Simulation summary

amorphous Ge13S49Te38 by r²SCAN+rVV10 (remark: a learned potential made the glass) -> dens. 4.017 g/cm^3, elastic modulus 17.2 GPa, mean coordination number ⟨r⟩ 2.35, average bond length 2.416 Å, per-atom formation energy -0.0297 eV/atom
glassy B₂₁.₅Si₁₁.₇La₇.₃O₄₅.₂N₁₄.₃ by r2SCAN (remark: a learned potential made the glass) -> ε(0) 9.22
glassy Si₂₀.₄Al₁₀.₉Zr₃.₉O₆₄.₉ by r2SCAN (remark: a learned potential made the glass) -> ε(0) 6.30
melt-quenched amorphous tungsten-molybdenum (51 at.% W and 49 at.% Mo) by r2SCAN (remark: a learned potential made the glass) -> dens. 14.35 g/cm^3, mean coordination number ⟨r⟩ 12.9, average bond length 2.892 Å, per-atom formation energy 0.386 eV/atom
glassy Hf₂₂.₄Y₈.₂Al₅O₆₄.₅ by r²SCAN with HSE06's shift (remark: a learned potential made the glass) -> theoretical Tauc gap 5.55 eV, RI at 633 nm 2.028
glassy (Al₀.₆₉B₀.₃₁)₂O₃ by r²SCAN with HSE06's shift (remark: a learned potential made the glass) -> theoretical Tauc gap 6.30 eV, RI at 633 nm 1.619
glassy germanium-antimony-selenium (12 at.% Ge, 15 at.% Sb and 73 at.% Se) by r²SCAN+D3 (remark: a learned potential made the glass) -> ΔE_form -0.113 eV/atom
glassy Sr₂₂.₂Si₁₆.₅Al₂.₅O₅₈.₈ by a learned potential -> dens. 3.686 g/cm^3, atomic number density ρ0 64.98 atoms/nm³, average cation coordination 5.547
amorphous Sn49Si30Zn21 oxide by r²SCAN with HSE06's shift (remark: a learned potential made the glass) -> RI at 633 nm 1.879
amorphous Ta60Nb33Zr7 oxide by r²SCAN with HSE06's shift (remark: a learned potential made the glass) -> theoretical Tauc gap 4.35 eV, RI at 633 nm 2.120
glassy Al₂₂.₉Lu₁₀.₈Sr₇.₉O₅₈.₄ by r²SCAN+rVV10 (remark: a learned potential made the glass) -> dens. 5.016 g/cm^3, elastic modulus 95.5 GPa, average cation CN 5.00, average bond length 2.100 Å, per-atom formation energy -3.37 eV/atom
glassy germanium-silicon-tellurium-selenium (40 at.% Ge, 13 at.% Si, 36 at.% Te and 11 at.% Se) by r²SCAN+rVV10 (remark: a learned potential made the glass) -> dens. 4.936 g/cm^3, elastic modulus 32.1 GPa, mean coordination number ⟨r⟩ 3.05, average bond length 2.564 Å, per-atom formation energy 0.0266 eV/atom
amorphous Sn69Al31 oxide by r²SCAN with HSE06's shift (remark: a learned potential made the glass) -> theoretical Tauc gap 2.72 eV, RI at 633 nm 1.979
glassy Hf₁₉.₄Si₇.₂Ta₄.₃La₂O₆₇.₁ by r²SCAN with HSE06's shift (remark: a learned potential made the glass) -> theoretical Tauc gap 5.36 eV, RI at 633 nm 1.970
glassy In₁₅.₃Mg₁₃.₅Zn₁₁.₂Ga₄.₉O₅₅.₁ by r²SCAN+rVV10 (remark: a learned potential made the glass) -> dens. 5.411 g/cm^3, elastic modulus 106 GPa, average cation CN 4.87, average bond length 2.055 Å, per-atom formation energy -2.03 eV/atom
glassy Al₂₄.₉Y₁₄.₄Hf₄.₄O₃₃.₂N₂₃.₁ by r2SCAN (remark: a learned potential made the glass) -> ε(0) 15.1
glassy La-doped ZrO₂ (12 cation % La) by r2SCAN (remark: a learned potential made the glass) -> ε(0) 23.5
glassy Hf₃₂.₁Al₄.₈O₄₆.₇N₁₆.₄ by r²SCAN+rVV10 (remark: a learned potential made the glass) -> dens. 9.318 g/cm^3, elastic modulus 171 GPa, average cation CN 6.02, average bond length 2.099 Å, per-atom formation energy -3.13 eV/atom
glassy Si₃₂.₅Al₆.₆O₃₂.₉N₂₈ by r²SCAN with HSE06's shift (remark: a learned potential made the glass) -> theoretical Tauc gap 5.31 eV, RI at 633 nm 1.738
glassy Y₁₆.₄Mg₁₃.₇Hf₁₁.₅La₂.₇O₃₆.₈N₁₉ by r²SCAN+rVV10 (remark: a learned potential made the glass) -> dens. 6.006 g/cm^3, elastic modulus 118 GPa, average cation CN 5.35, average bond length 2.210 Å, per-atom formation energy -2.78 eV/atom
glassy Ta₂₀.₉Sr₁₃.₄O₆₅.₇ by r2SCAN (remark: a learned potential made the glass) -> ε(0) 14.2
amorphous Ta49Ti34B17 by r2SCAN (remark: a learned potential made the glass) -> dens. 11.13 g/cm^3, mean coordination number ⟨r⟩ 12.0, average bond length 2.827 Å, per-atom formation energy -0.0466 eV/atom
glassy Si₂₄Al₈.₈Zr₅.₃O₄₂.₁N₁₉.₈ by r2SCAN (remark: a learned potential made the glass) -> ε(0) 8.20
glassy SiBC₃.₈₈₂ (ρ = 2.040 g/cm³) by r²SCAN+rVV10 (remark: a learned potential made the glass) -> elastic modulus 169 GPa, mean coordination number ⟨r⟩ 3.36, average bond length 1.672 Å, per-atom formation energy 0.487 eV/atom, P -2.2 GPa